{"formula": "bare W(110)", "case": "reaction PhSH → S* + C6H5* + H* (in which further bonds part too; PhSH = benzenethiol), 1.13 nm² cell, gas at 10 Pa", "xc": "transition-state theory on optB88-vdW//r²SCAN+rVV10", "remark": "r2SCAN+rVV10 missed its lab check on sticking probabilities; a lower path may exist; other bonds change too; with estimated vibrations", "log10 of the site-normalized net reaction rate in s⁻¹ at 150 °C, with competing channels neglected": 4.4, "log10 of the site-normalized net reaction rate in s⁻¹ at 250 °C, with competing channels neglected": 4.3, "log10 of the site-normalized net reaction rate in s⁻¹ at 350 °C, with competing channels neglected": 4.3, "log10 of the site-normalized net reaction rate in s⁻¹ at 450 °C, with competing channels neglected": 4.3}
{"formula": "(3 NH₂ + 1 NH₃) per 4 top Al atoms on AlN(0001)", "case": "reaction N-H* + MoOCl4 → N-MoOCl3* + HCl, simulation cell cross-section 1.00 nm²", "xc": "rev-vdW-DF2//r²SCAN+rVV10", "remark": "not checked against measurements; other bonds change too; the polar slab has an unscreened field", "ΔE, separated reactants → separated products [eV]": -0.53}
{"formula": "the 180° domain wall on (010) in polar orthorhombic (Pca21) ZrO2", "case": "with the tetragonal pattern reversed and the polar layers shifted by half a cell, strained across the polar axis by -1.5% along a and 0% along b", "xc": "r²SCAN+rVV10", "remark": "not checked against measurements", "DW energy [mJ/m²]": 209.7, "domain-wall migration barrier for a one-step shift of the whole wall, with O staying in its cation tetrahedron [mJ/m²]": 312.7, "electric field at which the rigid-wall migration barrier vanishes at 0 K, with oxygen staying inside its cation tetrahedron [MV/cm]": 14, "polarization step across the wall, oxygen staying in its cation tetrahedron [μC cm⁻²]": 112.0, "expansion normal to the domain wall [pm]": 3}
{"formula": "Ti in place of one Si atom 4.4 Å below the Si-terminated tetragonal MoSi2(112) surface", "xc": "r²SCAN+rVV10 on rescaled rev-vdW-DF2 geometries", "remark": "the same calculation in rev-vdW-DF2 missed its lab check on pure metals", "formation energy of substitutional Ti on the Si site (referenced to the elemental solids) [eV]": 0.58}
{"formula": "Si•(Si₂Ge) dangling bond near the SiO₂/Si₀.₅Ge₀.₅(001) interface with the Si₀.₅Ge₀.₅ held to the Si in-plane lattice", "case": "0.8 Å into the Si0.5Ge0.5 from interface 2, total charge 0, reaction: Si• + H2 → Si-H + H", "xc": "r2SCAN", "remark": "one path at one site in one model; the released atom ends up bonded, not free; the same calculation in HSE06 missed its lab check", "initial-state energy relative to the isolated neutral dangling bond and gas-phase H₂ [eV]": 0.26, "ETS relative to neutral DB + H₂(g) [eV]": 1.30, "energy of the separated products relative to the separated reactants [eV]": 1.27}
{"formula": "gaseous SnH(OMe)⁻", "case": "doublet, anion of: hydrido(methoxo)tin", "xc": "ωB97X-D3(BJ)", "Hirshfeld charge of the tin atom [e]": -0.33, "net Hirshfeld charge on the single-atom hydrogen ligand of the central tin [e]": -0.20, "Hirshfeld charge on the methoxy ligand [e]": -0.47, "Hirshfeld atomic spin population of tin": 0.90, "Hirshfeld spin on the terminal H bound directly to the central Sn": 0.03, "Hirshfeld spin on the OMe ligand": 0.08}
{"formula": "reduced-density amorphous InGaZnO₄ (ρ = 5.24 g cm⁻³)", "case": "O atom (neighbours Ga at 1.86 Å (which has 4 O), Ga at 1.87 Å (4 O), In at 2.23 Å (5 O)), quenched structure 3, no defects, broadening of 1 eV, energy axis shifted so the ZnO peak matches experiment", "xc": "LAK with a full core hole on r²SCAN geometries", "remark": "such values missed their lab check; a learned potential made the glass", "leading-edge position of the O K-edge XAS at σ_abs = 0.25 Mb [eV]": 532.49, "absorption-weighted mean photon energy ⟨E⟩ at the O K edge from 528 to 548 eV [eV]": 538.22, "position of the 1st of 2 absorption peaks at the O K edge [eV]": 534.0, "O K-edge absorption peak energy (2nd of 2 peaks) [eV]": 535.7}
{"formula": "gas-phase ion-pair formation e⁻ + GeH3(OMe) → GeH3⁻ + OCH3⁺ (rearranged) + e⁻", "xc": "CCSD(T)//ωB97X-D3(BJ)", "remark": "not checked against measurements", "thermodynamic threshold (T = 0 K) [eV]": 9.31}
{"formula": "a shorted capacitor of polar (Pca21) Hf0.5Zr0.5O2 (001) between Ti-ended TiN(111) electrodes", "case": "8 cation planes thick, ordered alloy, rock-salt TiN strained to fit the film, abrupt single-domain model, polarization counted from cubic fluorite, with 1/2 N added for each outermost cation at its top interface, polarized toward the top interface", "xc": "PBEsol on r²SCAN+rVV10 geometries", "remark": "not checked against measurements; a band edge is near the Fermi level in r2SCAN+rVV10, so carriers may spill into the film; the reference film became distorted at an interface", "Φn(top interface) − Φn(stoichiometric top interface) [eV]": -0.15}
{"formula": "free-standing (111) slab of polar orthorhombic (Pca21) HfO₂ with 5 cation layers", "case": "polar axis c, in-plane lattice relaxed, with areas as cut, with 1 × (OH⁻ added on the positive face and H⁺ added on the negative face) per 45 Å² cell", "xc": "one-shot HSE06 on r²SCAN+rVV10 orbitals and geometries", "remark": "not checked against measurements; sensitive to the arrangement of H", "ΔIP vs. bare film (bulk VBM reference, mean of both surfaces) [eV]": -0.77}
{"formula": "amorphous Ga-Zn-O with Ga:Zn = 5:1", "case": "Ga atom (neighbours O at 1.81, 1.84 and 1.86 Å; nearest metal Ga at 2.84 Å; 1.73 Å from the defect) with the most spin in its sphere at an O vacancy (charge +1; the missing O was bonded to 3 Ga; nearest metals Ga at 1.7 Å, Ga at 1.7 Å, Ga at 1.9 Å, Ga at 3.2 Å and Zn at 3.3 Å)", "xc": "HSE06 on r²SCAN geometries", "remark": "a learned potential made the glass; this form is never the stable one in HSE06", "s-projected atomic spin population (PAW sphere) [electrons]": 0.090, "on-site p spin magnetisation within the PAW radius [electrons]": 0.100, "atomic d spin population ρd within the PAW radius [electrons]": 0.011}
{"formula": "monoclinic (P21/c) Hf0.5Zr0.5O2 with Ga on 12.5% of the cation sites and compensating vacancies on 3.12% of the O sites", "case": "stress-free, one quasi-random Hf14Zr14Ga4O62 cell", "xc": "r²SCAN+rVV10", "mean static dielectric constant at fixed strain": 17.8, "lowest principal static κ at fixed strain": 15.6, "intermediate principal static κ at fixed strain": 18.1, "largest eigenvalue of the static dielectric tensor at fixed strain": 19.8}
{"formula": "otherwise H-covered Si(110)", "case": "reaction AsH2C(CH3)3(g) → AsHC(CH3)3* + H* (dissociative adsorption) at two bonded surface atoms (bare Si and bare Si), 1.25 nm² cell", "xc": "HSE06-D3(BJ)//r²SCAN+rVV10 with a CCSD(T) cluster correction", "remark": "r2SCAN+rVV10 missed its lab check on barriers", "transition-state energy relative to the adsorbed state [eV]": 0.73, "ΔE‡ measured from the infinitely separated reactants [eV]": -0.56, "energy barrier of the reverse step [eV]": 1.82}
{"formula": "a-SiO₂ (4.1 OH/nm²)", "case": "(cyclopentadienyl)tris(dimethylamido)hafnium adsorbed on a full inhibitor layer of butyl(dimethylamino)dimethylsilane (bound by SiMe2(nBu)(NMe2) + H* → SiC6H15* + C2H7N; 2.1 per nm²), less one molecule per cell,, simulation cell cross-section 1.45 nm²", "xc": "HSE06-D3(BJ)//r²SCAN+rVV10", "remark": "not checked against measurements; one patch of a glass that a learned potential made; the slab has a lower form", "non-dissociative adsorption energy (negative if bound) [eV]": -1.10}
{"formula": "cleavage of hydrogen from surface-bound CH₃CH(CH₃)NH, with CH₃CH(CH₃)N and H both staying adsorbed, on θ-CuAl₂(001) terminated by aluminum", "xc": "r²SCAN+rVV10//rev-vdW-DF2", "remark": "the same calculation in rev-vdW-DF2 missed its lab check", "activation energy from the adsorbed reactant [eV]": 1.39}
{"formula": "amorphous In-Ga oxide (In:Ga = 1:1)", "case": "Ga atom (bonded to 4 O; 3.32 Å from the defect) at interstitial H (charge -1; as H on metal; nearest metals Ga at 1.7 Å, In at 2.0 Å, Ga at 3.3 Å, In at 3.3 Å and In at 3.4 Å)", "xc": "HSE06 on r²SCAN geometries", "remark": "such values missed their lab check; a learned potential made the glass; usually not the lowest form at this charge", "⁷¹Ga NMR quadrupolar coupling parameter C_Q [MHz]": 12.3}
{"formula": "reaction TiCl4* + Si* → TiCl3* + SiCl* on Si/Ti-terminated C54-TiSi2(131) (axes a < b < c)", "xc": "harmonic transition-state theory on optB88-vdW//rev-vdW-DF2", "remark": "the same calculation in rev-vdW-DF2 missed its lab check on barriers; the barrier may be too low, as DFT didn't follow the whole path", "log10 of the forward rate constant in s⁻¹ at 200 °C, per site at unit coverages": 3.4, "log10 of the forward rate constant in s⁻¹ at 300 °C, per site at unit coverages": 5.0, "log10 of the forward rate constant in s⁻¹ at 400 °C, per site at unit coverages": 6.2, "log10 of the reverse rate constant in s⁻¹ at 300 °C, per site at unit coverages": 3.8}
{"formula": "gas-phase reaction Si(CH3)3(OH) → C2H6 + Si(CH3)(OH)", "xc": "rev-vdW-DF2//PBE0-D3(BJ)", "remark": "not checked against measurements", "reaction enthalpy at 298 K [kJ mol⁻¹]": 212.6}
{"formula": "beta-Si3N4", "sg": "P63/m", "case": "O on N's site, on the 2c site with 3 Si neighbours at a mean 1.73 Å", "xc": "r²SCAN with HSE06 band edges", "remark": "the host's gap may be too narrow; this method missed its lab check", "(1+/1-) transition level above the valence band [eV]": 4.00, "(1+/1-) transition level below the conduction band [eV]": 1.77}
{"formula": "the gas-phase ion-pair formation e⁻ + BCl2(NEt2) → BCl(NEt2)⁺ + Cl⁻ + e⁻", "xc": "B2GP-PLYP-D3(BJ)//ωB97X-D3(BJ)", "remark": "not checked against measurements", "thermodynamic threshold (T = 0 K) [eV]": 7.67}
{"formula": "hexagonal TiB₂", "sg": "No. 191", "case": "Wᵢ diffusion", "xc": "optB86b-vdW on r²SCAN geometries", "remark": "not checked against measurements", "migration barrier within the (001) plane [eV]": 1.76, "upper bound on the 3D migration barrier [eV]": 2.48, "energy of the true interstitial relative to the lowest-energy configuration, in which it occupies a host site [eV]": 1.05, "direct interstitial hopping barrier (no intermediate substitutional configuration) [eV]": 0.71}
{"formula": "a-In–Ga–Zn–O with cation ratio In:Ga:Zn = 1:1:4", "case": "O atom (of a hydroxyl; neighbours Ga at 1.94 Å (which has 5 O), Zn at 2.03 Å (4 O); H at 0.968 Å; 0.97 Å from the defect) at interstitial H (charge +1; as a hydroxyl; nearest metals Ga at 2.5 Å, Zn at 2.5 Å, Zn at 2.6 Å, Zn at 2.7 Å and In at 2.8 Å)", "xc": "r²SCAN with a full core hole", "remark": "such values missed their lab check; a learned potential made the glass", "O K-edge absorption onset shift relative to the same atom without the defect [eV]": 1.29, "shift of the intensity-weighted mean energy of the O K-edge absorption vs. the same atom with the defect absent [eV]": 0.76}
{"formula": "gas-phase reaction Co(dmap)3 + H2O → Co(OH)(dmap)2 + Hdmap", "case": "dmap: 1-dimethylamino-2-propoxo", "xc": "transition-state theory on PBE0-D3(BJ)", "remark": "not checked against measurements; a ground state's spin is unsure; the barrier from the reactants' complex may be much higher", "log10 of the effective first-order rate constant in s⁻¹ for 100 Pa of coreactant at 200 °C": 0.6, "log10 of the effective first-order rate constant in s⁻¹ for 100 Pa of coreactant at 300 °C": 0.8, "log10 of the effective first-order rate constant in s⁻¹ for 100 Pa of coreactant at 400 °C": 1.0}
{"formula": "the gas-phase dissociation In(CH2SiMe3)Cl2⁺ → InCl2 + CH2SiMe3⁺ (rearranged)", "xc": "ωB97M-V//ωB97X-D3(BJ)", "remark": "not checked against measurements", "ΔE_diss(0 K) [eV]": -0.02}
{"formula": "scission of the bond between Al and N(CH₃)₂ in Al(N(CH₃)₂)2(acac)* giving Al(N(CH₃)₂)(acac)* + N(CH₃)₂* on the Al/Sc-terminated Al₃Sc(111) slab", "case": "acac: acetylacetonate", "xc": "rev-vdW-DF2", "aluminum-nitrogen distance in the activated complex (bond being broken) [Å]": 2.60, "magnitude of the imaginary frequency at the transition state in the rigid-slab approximation [cm-1]": 48, "net QTAIM charge on the adsorbate in the transition state [e]": -0.94, "ZPE(TS) − ZPE(reactant state) [eV]": 0.02}
{"formula": "bare Mo(110) slab", "case": "reaction Mo(C6H6)2 → C12H11Mo* + H* (by C-H scission) at a full inhibitor layer of acetic acid (bound by AcOH → C2H3O* + O* + ½ H2; 3.9 per nm²), less one molecule per cell,, supercell area 1.54 nm², p_gas = 10 Pa", "xc": "transition-state theory on r²SCAN+rVV10", "remark": "not checked against measurements; a spectator ligand has slipped on or left its metal; an unconfirmed saddle; the inhibitors move aside, over an unknown barrier; with estimated vibrations", "log10 of the back-reaction rate constant in s⁻¹ at 250 °C": 7.2}
{"formula": "PBr₂⁻ + F dissociation channel of electron attachment to an isolated PFBr₂ molecule", "xc": "CCSD(T)//ωB97X-D3(BJ)", "remark": "not checked against measurements", "thermodynamic threshold (T = 0 K) [eV]": 2.99}
{"formula": "cubic IrAl", "sg": "No. 221", "case": "substrate-free layer, 1.12 nm thick, parallel to the (111) plane, 13 atomic layers, Al-terminated on both sides, T = 300 K, transport along [12̄1]", "xc": "PBEsol + non-self-consistent spin-orbit coupling on rescaled r²SCAN geometries", "remark": "not checked against measurements", "ballistic conductance per width G/W at -0.2 eV relative to the Fermi level [G₀/nm]": 8.29, "ballistic conductance per width G/W at -0.1 eV relative to the Fermi level [G₀/nm]": 7.71, "ballistic conductance per width G/W at +0.1 eV relative to the Fermi level [G₀/nm]": 7.44, "ballistic conductance per width G/W at +0.2 eV relative to the Fermi level [G₀/nm]": 6.63}
{"formula": "amorphous Si₃N₄ with one added Y atom", "case": "εF = Eg/2, referenced to the VBM", "xc": "r²SCAN+rVV10 on r²SCAN geometries", "remark": "not checked against measurements; a learned potential made the glass; the guest binds to a flaw of the glass in some cells", "most stable charge state [e]": 1}
{"formula": "bare Rh(111)", "case": "ordered monolayer of the phosphonic acid C12H27O3P (R-PO(OH)2 → RPO3H* + ½ H2, R = dodecyl)", "xc": "BEEF-vdW on rev-vdW-DF2 geometries", "remark": "not checked against measurements; a small difference, which magnifies errors", "ΔE per added molecule (3.22 → 4.02 molecules/nm², ΔE < 0 favorable) [eV]": -1.1, "ΔE per added molecule (4.02 → 4.60 molecules/nm², ΔE < 0 favorable) [eV]": -1.7}
{"formula": "reaction Ru(CH2CHCHCH2)(PhEt)* → Ru(cyclo[C(CHCH3)CHCHCHCHCH])(CH2CHCHCH2)* + H* on Ru(10-11)", "case": "PhEt: ethylbenzene", "xc": "harmonic transition-state theory on optB88-vdW//rev-vdW-DF2", "remark": "the same calculation in rev-vdW-DF2 missed its lab check on barriers; a bond is so stretched that an adsorbate may be little more than its pieces; the barrier may be far too high, as the path may not begin at the reactant's lowest pose", "log10 of the reverse rate constant in s⁻¹ at 300 °C, per site at unit coverages": 1.2}
{"formula": "Al(N(CH3)2)2(dmap) adsorbed on Al/Ni-terminated NiAl(110)", "case": "dmap: 1-dimethylamino-2-propoxide", "xc": "optB88-vdW//rev-vdW-DF2", "remark": "the same calculation in rev-vdW-DF2 missed its lab check on binding energies", "ΔG of adsorption at 200 °C and a pressure of 10 Pa, harmonic adsorbate model [eV]": -0.96, "ΔG of adsorption at 300 °C and a pressure of 10 Pa, harmonic adsorbate model [eV]": -0.62, "ΔG of adsorption at 400 °C and a pressure of 10 Pa, harmonic adsorbate model [eV]": -0.28}